DFT results

Task: estimate the r²SCAN+rVV10 result for AuAs (P4/nmm).
Answer: lowest optical-branch frequency at the BZ center (negative for an imaginary mode) -106.5 cm-1

Task: estimate the WC result for YAuAgAl (F-43m) (remark: without LO-TO splitting).
Answer: highest Γ-point phonon frequency 211 cm-1